r2SCAN+SOC gives Sc3BiTe2 (Immm) a DOS near EF (about ±0.2 eV) of 0.645 states/eV per atom.

BEEF-vdW gives a (101) slab of BaRh2Ge2 (#139) (slab thickness = 3.9 Å) (remark: doubtful) a DOS near EF (about ±0.2 eV) of 0.657 states/eV per atom.

v2-sregTM gives GdRuSi (P4/nmm) a DOS near EF (about ±0.2 eV) of 0.695 states/eV per atom, a degree of spin polarisation around EF of -20.05 % and a maximum site-projected spin moment of 6.933 Bohr magnetons.

BEEF-vdW gives the (11-20) surface of TiNiAl2 (P3m1) (9.8 Å film) a DOS near EF (about ±0.2 eV) of 0.814 states/eV per atom.

DFT-PBEsol predicts that Pd2PtGe2 (#36) has a DOS near EF (about ±0.2 eV) of 0.354 states/eV per atom.

r2SCAN+SOC predicts that the (100) surface of CaPtPdGa2 (P4/nmm) (6.1 Å film) (remark: doubtful) has a DOS near EF (about ±0.2 eV) of 0.385 states/eV per atom.

DFT (r2SCAN) predicts that a (010) slab of Ni3AgSn2Bi (#8) (slab thickness = 10.4 Å) has a DOS near EF (about ±0.2 eV) of 0.624 states/eV per atom.

r2SCAN+rVV10 gives a (100) slab of BaCuAlSi2 (#119) (slab thickness = 6.5 Å) (remark: doubtful: the average over energy may be far from the value at the Fermi level itself, and can even change the other way) a DOS near EF (about ±0.2 eV) of 0.398 states/eV per atom.

DFT-PBEsol gives a (001) film of TiIn (about 10 Å thick ({10-10} on the underlying hexagonal axes), with Ga for the outermost In) a DOS near EF (about ±0.2 eV) of 1.201 states/eV per atom, a degree of spin polarisation around EF of -15.54 % and a maximum site-projected spin moment of 0.867 Bohr magnetons.

EV93 predicts that a (010) slab of Rh2CoCu2Al5 (#38) (slab thickness = 4.2 Å) has a DOS near EF (about ±0.2 eV) of 0.601 states/eV per atom, a degree of spin polarisation around EF of 0.71 % and a maximum site-projected spin moment of 0.118 Bohr magnetons.

DFT-PBEsol gives a (100) slab of Ir2CoZn (#119) (slab thickness = 9.2 Å) (remark: doubtful) a DOS near EF (about ±0.2 eV) of 1.121 states/eV per atom, a degree of spin polarisation around EF of -24.56 % and a maximum site-projected spin moment of 1.461 Bohr magnetons.

r2SCAN+SOC predicts that a (11-20) slab of MAX-phase V2GaC (slab thickness = 4.4 Å) has a DOS near EF (about ±0.2 eV) of 0.444 states/eV per atom.

DFT (LDA) predicts that a (11-20) slab of SrAl2 (#191) (slab thickness = 11.6 Å) has a DOS near EF (about ±0.2 eV) of 0.816 states/eV per atom.

DFT (r2SCAN) predicts that a (100) slab of Sr2Ag (#62) (slab thickness = 8.8 Å) has a DOS near EF (about ±0.2 eV) of 0.776 states/eV per atom.

HISS predicts that Ti4Ir2Co (#166) has a DOS near EF (about ±0.2 eV) of 0.407 states/eV per atom, a degree of spin polarisation around EF of 35.30 % and a maximum site-projected spin moment of 1.846 Bohr magnetons.

DFT-PBEsol gives a (110) slab of Co3Al2Si (#123) (slab thickness = 3.9 Å) a DOS near EF (about ±0.2 eV) of 1.077 states/eV per atom and a maximum site-projected spin moment of 0.725 Bohr magnetons.

DFT (r2SCAN) gives a (100) slab of MnFeAl (#129) (slab thickness = 5.6 Å) a DOS near EF (about ±0.2 eV) of 0.466 states/eV per atom, a degree of spin polarisation around EF of -23.38 % and a maximum site-projected spin moment of 4.076 Bohr magnetons.

hybrid DFT (HSE06) predicts that a (10-10) slab of La3CoAl3Sn2 (#189) (slab thickness = 19.2 Å) has a DOS near EF (about ±0.2 eV) of 0.395 states/eV per atom.

r2SCAN+D3(BJ) predicts that a (100) slab of Sr5Ga2 (#15) (slab thickness = 9.0 Å) has a DOS near EF (about ±0.2 eV) of 1.011 states/eV per atom.

hybrid DFT (HSE06) gives a (110) slab of Ca5Mg4Y (#123) (slab thickness = 10.9 Å) (remark: doubtful) a DOS near EF (about ±0.2 eV) of 0.792 states/eV per atom.

vdW-DF-cx gives a (100) slab of HfCuGe2 (#129) (slab thickness = 9.4 Å) a DOS near EF (about ±0.2 eV) of 0.510 states/eV per atom.

r2SCAN+rVV10 gives a (110) slab of CaLa4Zn5 (#123) (slab thickness = 10.4 Å) a DOS near EF (about ±0.2 eV) of 0.721 states/eV per atom.

vdW-DF3-opt1 predicts that a (0001) slab of Mg3Au2Ag2 (#166) (slab thickness = 20.1 Å) (remark: doubtful) has a DOS near EF (about ±0.2 eV) of 0.269 states/eV per atom.

HSEsol gives a (110) slab of Hf5MnRh4 (#123) (slab thickness = 9.0 Å) (remark: doubtful) a DOS near EF (about ±0.2 eV) of 0.382 states/eV per atom.